(RPA+rSE)@PBEsol//r²SCAN+rVV10 run on monoclinic HfO2 (-111), hydroxylated to 2.3 terminal and 2.3 bridging OH per nm², with 6.1 HF adsorbed per nm², reaction HF(g) → HF(surface, split or whole), cell area 1.31 nm² (remark: not checked against measurements; a rebuilt layer, which a real surface needn't reach; rSE may overbind here) finished: mean energy change of the reaction on going from zero to this coverage = -1.61 eV
r²SCAN + T-matrix and Boltzmann transport run on indium gallium zinc oxide (space group R3m), point defect Au_{Ga}, ordered structure, neutral defect, directionally averaged (remark: this method missed its lab check; the real, disordered material conducts heat much less well) finished: lattice thermal conductivity at 300 K for a defect concentration of 1 × 10¹⁷ cm⁻³ = 24.7 W/(m·K), κ_ph (T = 300 K, n_def = 1 × 10¹⁸ cm⁻³) = 24.5 W/(m·K), phonon contribution to the thermal conductivity at 300 K with 1 × 10¹⁹ defects per cm³ = 23.0 W/(m·K), lattice contribution to the thermal conductivity at 300 K with 1 × 10²⁰ defects per cm³ = 17.3 W/(m·K), lattice thermal conductivity at 300 K for a defect concentration of 1 × 10²¹ cm⁻³ = 9.03 W/(m·K)
HISS run on α-quartz SiO2 (space group P3221), Bi on Si's site, net spin 1 μB at charge 0 and 0 μB at charge -1 (remark: one vibration describes it poorly; such values missed their lab check) finished: Huang–Rhys factor S for relaxation in charge state 0 from the geometry of charge state -1 = 47, effective harmonic phonon energy of the q = 0 potential energy curve in the 0/-1 configuration coordinate diagram = 26 meV, Huang–Rhys factor S for relaxation in charge state -1 from the geometry of charge state 0 = 42, effective harmonic phonon energy of the q = -1 potential energy curve in the 0/-1 configuration coordinate diagram = 30 meV, emission linewidth at 0 K for hole capture by the -1 charge state = 0.50 eV
r²SCAN-D4//ωB97X-D3(BJ) run on the gas-phase ion-pair formation e⁻ + NiCl2(PH3) → NiCl2⁻ + PH3⁺ + e⁻ (remark: not checked against measurements) finished: E_th (thermochemical, 0 K) = 7.93 eV
RPBE on rescaled r²SCAN geometries run on Al (space group Fm-3m), Ti-Ti pair (Ti on Al's site), 108-site supercell, 2.86 Å apart, on lattice sites 2.82 Å apart, sharing 4 host neighbours (remark: the same calculation in r2SCAN missed its lab check on indium's pairs in Cu and Ag; takes r2SCAN's k-mesh correction, which is too large for this functional) finished: E_b (positive if bound) = -0.171 eV
rev-vdW-DF2//r²SCAN+rVV10 run on hydroxylated bixbyite Y2O3(111) (3.1 bridging OH/nm²) after adsorption of 1.0 HF/nm², cell area 1.94 nm² finished: surface-modification-induced change in vacuum level relative to the electrostatic potential at the slab center = -0.08 eV
r²SCAN+rVV10 run on Ca and Ti co-doped wurtzite GaN (8.33% and 8.33% of cation sites, respectively), (0001) thin film under -2% biaxial strain, one quasirandom Ga40Ca4Ti4N48 supercell (remark: this method missed its lab check) finished: ion-clamped dielectric constant perpendicular to c = 5.67, ε_∞,∥ = 6.03
r²SCAN+rVV10 run on H2O-adsorbed hydroxylated m-ZrO2 (001) surface, 7.5 bridging OH groups/nm², coverage 0.93 × 10¹⁴ cm⁻², molecular state finished: E_def(surface) = 0.34 eV, energy cost of distorting the adsorbate from its free geometry to its adsorbed geometry = 0.02 eV, interaction energy between the deformed adsorbate and the deformed surface = -1.30 eV, non-local dispersion part of the adsorption energy = -0.15 eV, change in vibrational zero-point energy (ZPE) due to adsorption = 0.12 eV, highest harmonic vibrational frequency of the adsorbate = 3653 cm-1
DD-r²SCAN run on wurtzite GaN (space group P63mc), As on N's site next to a vacancy of Ga, net spin 1 μB at charge 0 and 0 μB at charge -1 (remark: the same atoms are lower as another defect; it has rearranged away from the named sites; one charge is never the lowest (negative U)) finished: generalised configuration coordinate offset ΔQ between the 0 and -1 charge states = 11.04 amu^½ Å, largest shift in atomic position between the relaxed 0 and -1 charge states = 1.02 Å
TASK run on single oxygen vacancy with an added NH unit near the amorphous HfO2/amorphous In2O3 heterointerface, at a depth of 0.0 Å in amorphous HfO2 from interface 1 (remark: one site in one model; the glass itself may hold the carrier; the passivant doesn't stay bonded at the defect; includes a wider rearrangement of the stack; its depth differs with its charge; the same calculation in HSE06 missed its lab check) finished: (+4/+3) charge transition level above the VBM of amorphous In2O3 = 0.80 eV, (+3/0) charge transition level above the VBM of amorphous In2O3 = 0.84 eV
PBEsol ΔSCF on r²SCAN+rVV10 geometries run on uncovered (111) face of copper, C atom (in C2H5S; bonded to 3 H and C) of the adsorbed product of the step EtSH → SEt* + H* (EtSH dissociates at a bond to H), adsorbate coverage of 1.14 per nm² (remark: its lab check passed, but had no case like this; the product may have lower forms) finished: binding energy of the C 1s photoemission line (zero at the Fermi level, calibrated using one measured line) = 284.53 eV
r²SCAN on r²SCAN+rVV10 geometries run on uncovered (110) face of tungsten, C atom (bonded to H, 2 C and Hf; one of 5 alike) of intact adsorbed HfCp(NMe2)3, adsorbate coverage of 0.88 per nm² finished: ground-state q_Bader(C) = -0.15 e, full span of initial-state C 1s XPS shifts within the set of like atoms (highest − lowest) = 0.12 eV